- MnFe2Co in Pmm2, (110) surface, 7.9 Å film: PBEsol density of states within about 0.2 eV of the Fermi level 1.219 states/eV per atom, spin polarisation near the Fermi level 11.60 %, largest spin moment on one atom 3.386 μB
- monoclinic ZrNbNiP(010) surface in No. 11, 3.6 Å film: HSE06 density of states within about 0.2 eV of the Fermi level 0.457 states/eV per atom
- NiAu2, film, in (001) orientation,, about 13 Å thick, with Ag for the outermost Au: BEEF-vdW density of states within about 0.2 eV of the Fermi level 0.761 states/eV per atom, spin polarisation near the Fermi level -32.60 %, largest spin moment on one atom 0.254 μB
- ScPdSi, film, in (11-20) orientation,, about 11 Å thick (on the ordered crystal's own axes), with Ag for the outermost Pd: PBEsol density of states within about 0.2 eV of the Fermi level 0.634 states/eV per atom
- orthorhombic trinickel phosphide(001) surface in No. 63, 16.4 Å film: OFR2 density of states within about 0.2 eV of the Fermi level 0.565 states/eV per atom
- hexagonal Hf3Rh2PdAl3(10-10) surface in No. 189, 12.3 Å film: PBEsol density of states within about 0.2 eV of the Fermi level 0.727 states/eV per atom
- cubic ScZrIrAg(110) surface in No. 216, 7.0 Å film: HSE06 density of states within about 0.2 eV of the Fermi level 0.576 states/eV per atom
- RuRh2Co in P4/mmm, (110) surface, 7.5 Å film: r2SCAN density of states within about 0.2 eV of the Fermi level 1.175 states/eV per atom, spin polarisation near the Fermi level -2.01 %, largest spin moment on one atom 2.196 μB
- SrCaAuAg, film, in (110) orientation,, about 8 Å thick, with Hg for the outermost Ag: PBEsol density of states within about 0.2 eV of the Fermi level 0.838 states/eV per atom
- CaAl4 in I4/mmm, (100) surface, 6.4 Å film: PBEsol+D4 density of states within about 0.2 eV of the Fermi level 0.519 states/eV per atom
- tetragonal Ti4Ru5Ga(110) surface in No. 123, 8.6 Å film: r2SCAN density of states within about 0.2 eV of the Fermi level 0.659 states/eV per atom
- Nb3Al2 in P4/mbm: mBEEF density of states within about 0.2 eV of the Fermi level 0.401 states/eV per atom
- TiNbMnRu in P4mm, (110) surface, 10.7 Å film: r²SCAN+rVV10 density of states within about 0.2 eV of the Fermi level 0.638 states/eV per atom
- tetragonal MoRu3Si2(101) surface in No. 123, 11.0 Å film: LDA density of states within about 0.2 eV of the Fermi level 0.638 states/eV per atom
- orthorhombic Ta2NbW3Mo6(001) surface in No. 71, 13.4 Å film: HSE06 (remark: doubtful) density of states within about 0.2 eV of the Fermi level 0.459 states/eV per atom
- Sc4TiAs5, film, in (100) orientation,, about 8 Å thick ({310} on the underlying cubic axes), with Hf for the outermost Sc: HSE12s density of states within about 0.2 eV of the Fermi level 0.437 states/eV per atom